First-principles data

- gaseous CoCl(CO)3⁻, doublet, anion of: tricarbonylchlorocobalt: ωB97X-D3(BJ) largest angle subtended at Co by C and Cl 114 degrees